* gas-phase reaction PH2(SMe) → PH2 + SMe: a collision-limit estimate on ωB97M-V//PBE0-D3(BJ) (remark: not checked against measurements) upper bound on log10(k∞/s⁻¹) at 200 °C -11.7, upper bound on log10(k∞/s⁻¹) at 300 °C -6.6, upper bound on log10(k∞/s⁻¹) at 400 °C -2.9
* gas-phase reaction BH2(NMe2) → BH2 + NMe2: a collision-limit estimate on ωB97M-V//PBE0-D3(BJ) (remark: not checked against measurements) upper bound on log10(k∞/s⁻¹) at 200 °C -42.1, upper bound on log10(k∞/s⁻¹) at 300 °C -31.3, upper bound on log10(k∞/s⁻¹) at 400 °C -23.8
* gas-phase reaction Cu(hfac)2(NMe3) → Cu(hfac)2 + NMe3, hfac: hexafluoroacetylacetonato: a collision-limit estimate on r2SCAN-D4//PBE0-D3(BJ) (remark: not checked against measurements) upper bound on log10(k∞/s⁻¹) at 200 °C 10.1, upper bound on log10(k∞/s⁻¹) at 300 °C 11.5, upper bound on log10(k∞/s⁻¹) at 400 °C 12.5
* gas-phase reaction [ZnHBr]2 → 2 ZnHBr: a collision-limit estimate on r2SCAN-D4//PBE0-D3(BJ) (remark: not checked against measurements) upper bound on log10(k∞/s⁻¹) at 200 °C 8.3, upper bound on log10(k∞/s⁻¹) at 300 °C 9.7, upper bound on log10(k∞/s⁻¹) at 400 °C 10.7
* gas-phase reaction PtMe2(tmeda) → PtMe2 + tmeda, tmeda: tetramethylethylenediamine: a collision-limit estimate on CCSD(T)//PBE0-D3(BJ) (remark: not checked against measurements) upper bound on log10(k∞/s⁻¹) at 200 °C -4.4, upper bound on log10(k∞/s⁻¹) at 300 °C -0.1, upper bound on log10(k∞/s⁻¹) at 400 °C 2.8
* gas-phase reaction RuO3 → RuO2 + O: a collision-limit estimate on PBE0-D3(BJ) (remark: not checked against measurements) upper bound on log10(k∞/s⁻¹) at 200 °C -27.3, upper bound on log10(k∞/s⁻¹) at 300 °C -19.5, upper bound on log10(k∞/s⁻¹) at 400 °C -14.0
* gas-phase reaction Hf(NMe2)3(OSiMe3) → Hf(NMe2)3 + OSiMe3: a collision-limit estimate on r2SCAN-D4//PBE0-D3(BJ) (remark: not checked against measurements) upper bound on log10(k∞/s⁻¹) at 200 °C -42.7, upper bound on log10(k∞/s⁻¹) at 300 °C -31.8, upper bound on log10(k∞/s⁻¹) at 400 °C -24.2
* gas-phase reaction GaH2(OiPr) → GaH(OiPr) + H: a collision-limit estimate on r2SCAN-D4//PBE0-D3(BJ) (remark: not checked against measurements) upper bound on log10(k∞/s⁻¹) at 200 °C -18.7, upper bound on log10(k∞/s⁻¹) at 300 °C -12.5, upper bound on log10(k∞/s⁻¹) at 400 °C -8.2
* gas-phase reaction Sr(iPrCp)2 → Sr(iPrCp) + iPrCp: a collision-limit estimate on r2SCAN-D4//PBE0-D3(BJ) (remark: not checked against measurements) upper bound on log10(k∞/s⁻¹) at 200 °C -18.5, upper bound on log10(k∞/s⁻¹) at 300 °C -11.6, upper bound on log10(k∞/s⁻¹) at 400 °C -6.7
* gas-phase reaction ZrMe(NMe2)3 → Zr(NMe2)3 + Me: a collision-limit estimate on ωB97M-V//PBE0-D3(BJ) (remark: not checked against measurements) upper bound on log10(k∞/s⁻¹) at 200 °C -16.7, upper bound on log10(k∞/s⁻¹) at 300 °C -10.6, upper bound on log10(k∞/s⁻¹) at 400 °C -6.4
* the gas-phase reaction HfF(NMe2)3 → Hf(NMe2)3 + F: a collision-limit estimate on r2SCAN-D4//PBE0-D3(BJ) (remark: not checked against measurements) upper bound on log10(k∞/s⁻¹) at 200 °C -57.4, upper bound on log10(k∞/s⁻¹) at 300 °C -44.4, upper bound on log10(k∞/s⁻¹) at 400 °C -35.2
* gas-phase reaction GeH2Me2 → GeHMe2 + H: a collision-limit estimate on PBE0-D3(BJ) (remark: not checked against measurements) upper bound on log10(k∞/s⁻¹) at 200 °C -20.8, upper bound on log10(k∞/s⁻¹) at 300 °C -14.1, upper bound on log10(k∞/s⁻¹) at 400 °C -9.5
* gas-phase reaction AuMe3(C2Me2) → AuMe3 + butyne, C2Me2: 2-butyne, butyne: 2-butyne: a collision-limit estimate on PBE0-D3(BJ) (remark: not checked against measurements) upper bound on log10(k∞/s⁻¹) at 200 °C 9.1, upper bound on log10(k∞/s⁻¹) at 300 °C 10.6, upper bound on log10(k∞/s⁻¹) at 400 °C 11.7
* the gas-phase reaction SbMe2(SiMe3) → SbMe2 + SiMe3: a collision-limit estimate on ωB97M(2)//PBE0-D3(BJ) (remark: not checked against measurements) upper bound on log10(k∞/s⁻¹) at 200 °C -9.8, upper bound on log10(k∞/s⁻¹) at 300 °C -4.9, upper bound on log10(k∞/s⁻¹) at 400 °C -1.4
* gas-phase reaction WCl5(OSiMe3) → WCl5 + OSiMe3: a collision-limit estimate on ωB97M(2)//PBE0-D3(BJ) (remark: not checked against measurements; spin-orbit coupling is treated only roughly) upper bound on log10(k∞/s⁻¹) at 200 °C -18.7, upper bound on log10(k∞/s⁻¹) at 300 °C -12.0, upper bound on log10(k∞/s⁻¹) at 400 °C -7.3
* the gas-phase reaction TaCl4(Me-amd) → TaCl4 + Me-amd, Me-amd: N,N'-dimethylacetamidinato: a collision-limit estimate on r2SCAN-D4//PBE0-D3(BJ) (remark: not checked against measurements) upper bound on log10(k∞/s⁻¹) at 200 °C -20.9, upper bound on log10(k∞/s⁻¹) at 300 °C -13.8, upper bound on log10(k∞/s⁻¹) at 400 °C -8.8
* gas-phase reaction Ir(acac)(CO)2 → Ir(CO)2 + acac, acac: acetylacetonato: a collision-limit estimate on ωB97M(2)//PBE0-D3(BJ) (remark: not checked against measurements; spin-orbit coupling is treated only roughly) upper bound on log10(k∞/s⁻¹) at 200 °C -29.7, upper bound on log10(k∞/s⁻¹) at 300 °C -20.9, upper bound on log10(k∞/s⁻¹) at 400 °C -14.8
* the gas-phase reaction Si(CH2Ph)(OMe)3 → Si(OMe)3 + CH2Ph: a collision-limit estimate on CCSD(T)//PBE0-D3(BJ) (remark: not checked against measurements) upper bound on log10(k∞/s⁻¹) at 200 °C -19.3, upper bound on log10(k∞/s⁻¹) at 300 °C -12.4, upper bound on log10(k∞/s⁻¹) at 400 °C -7.5
* gas-phase reaction IrCp(CO)2 → Ir(CO)2 + Cp: a collision-limit estimate on ωB97M(2)//PBE0-D3(BJ) (remark: not checked against measurements; far from the other functionals; spin-orbit coupling is treated only roughly) upper bound on log10(k∞/s⁻¹) at 200 °C -28.2, upper bound on log10(k∞/s⁻¹) at 300 °C -19.9, upper bound on log10(k∞/s⁻¹) at 400 °C -14.1
* gas-phase reaction SiH3(OtBu) → SiH3 + OtBu: a collision-limit estimate on r2SCAN-D4//PBE0-D3(BJ) (remark: not checked against measurements) upper bound on log10(k∞/s⁻¹) at 200 °C -28.8, upper bound on log10(k∞/s⁻¹) at 300 °C -20.5, upper bound on log10(k∞/s⁻¹) at 400 °C -14.7
* gas-phase reaction Sc(tBu)3 → Sc(tBu)2 + tBu: a collision-limit estimate on ωB97M-V//PBE0-D3(BJ) (remark: not checked against measurements) upper bound on log10(k∞/s⁻¹) at 200 °C -7.9, upper bound on log10(k∞/s⁻¹) at 300 °C -3.0, upper bound on log10(k∞/s⁻¹) at 400 °C 0.5
* gas-phase reaction ReCp(vtms)(CO)2 → ReCp(CO)2 + SiMe3(vinyl), vtms: vinyltrimethylsilane: a collision-limit estimate on CCSD(T)//PBE0-D3(BJ) (remark: not checked against measurements) upper bound on log10(k∞/s⁻¹) at 200 °C -4.7, upper bound on log10(k∞/s⁻¹) at 300 °C -0.4, upper bound on log10(k∞/s⁻¹) at 400 °C 2.7
* gas-phase reaction Pt(PF3)2 → Pt(PF3) + PF3: a collision-limit estimate on PBE0-D3(BJ) (remark: not checked against measurements) upper bound on log10(k∞/s⁻¹) at 200 °C -2.9, upper bound on log10(k∞/s⁻¹) at 300 °C 0.7, upper bound on log10(k∞/s⁻¹) at 400 °C 3.2
* gas-phase reaction Ru(EtCp)Me(CO)2 → Ru(EtCp)Me(CO) + CO: a collision-limit estimate on ωB97M(2)//PBE0-D3(BJ) (remark: not checked against measurements) upper bound on log10(k∞/s⁻¹) at 200 °C -4.6, upper bound on log10(k∞/s⁻¹) at 300 °C -0.6, upper bound on log10(k∞/s⁻¹) at 400 °C 2.2
* gas-phase reaction GaCl → Ga + Cl: a collision-limit estimate on PBE0-D3(BJ) (remark: not checked against measurements) upper bound on log10(k∞/s⁻¹) at 200 °C -35.8, upper bound on log10(k∞/s⁻¹) at 300 °C -26.9, upper bound on log10(k∞/s⁻¹) at 400 °C -20.7
* gas-phase reaction Rh(hfac)(cod) → Rh(cod) + hfac, cod: 1,5-cyclooctadiene, hfac: hexafluoroacetylacetonato: a collision-limit estimate on ωB97M(2)//PBE0-D3(BJ) (remark: not checked against measurements) upper bound on log10(k∞/s⁻¹) at 200 °C -31.5, upper bound on log10(k∞/s⁻¹) at 300 °C -22.1, upper bound on log10(k∞/s⁻¹) at 400 °C -15.6
* the gas-phase reaction NbF4(NEtMe) → NbF4 + NEtMe: a collision-limit estimate on ωB97M-V//PBE0-D3(BJ) (remark: not checked against measurements) upper bound on log10(k∞/s⁻¹) at 200 °C -12.5, upper bound on log10(k∞/s⁻¹) at 300 °C -6.9, upper bound on log10(k∞/s⁻¹) at 400 °C -2.9
* gas-phase reaction Si(iPr)(NMe2)3 → Si(NMe2)3 + iPr: a collision-limit estimate on PBE0-D3(BJ) (remark: not checked against measurements) upper bound on log10(k∞/s⁻¹) at 200 °C -14.9, upper bound on log10(k∞/s⁻¹) at 300 °C -8.6, upper bound on log10(k∞/s⁻¹) at 400 °C -4.2
* gas-phase reaction As(CF3)Cl2 → AsCl2 + CF3: a collision-limit estimate on PBE0-D3(BJ) (remark: not checked against measurements) upper bound on log10(k∞/s⁻¹) at 200 °C -5.2, upper bound on log10(k∞/s⁻¹) at 300 °C -1.0, upper bound on log10(k∞/s⁻¹) at 400 °C 2.0
* gas-phase reaction SiMe3(acac) → SiMe3 + acac, acac: acetylacetonato: a collision-limit estimate on PBE0-D3(BJ) (remark: not checked against measurements) upper bound on log10(k∞/s⁻¹) at 200 °C -23.0, upper bound on log10(k∞/s⁻¹) at 300 °C -15.5, upper bound on log10(k∞/s⁻¹) at 400 °C -10.2
* the gas-phase reaction Mo(CO)6 → Mo(CO)5 + CO: a collision-limit estimate on CCSD(T)//PBE0-D3(BJ) (remark: not checked against measurements) upper bound on log10(k∞/s⁻¹) at 200 °C 1.2, upper bound on log10(k∞/s⁻¹) at 300 °C 4.2, upper bound on log10(k∞/s⁻¹) at 400 °C 6.4
* gas-phase reaction HfBr(NMe2)3 → HfBr(NMe2)2 + NMe2: a collision-limit estimate on r2SCAN-D4//PBE0-D3(BJ) (remark: not checked against measurements) upper bound on log10(k∞/s⁻¹) at 200 °C -21.1, upper bound on log10(k∞/s⁻¹) at 300 °C -13.9, upper bound on log10(k∞/s⁻¹) at 400 °C -8.8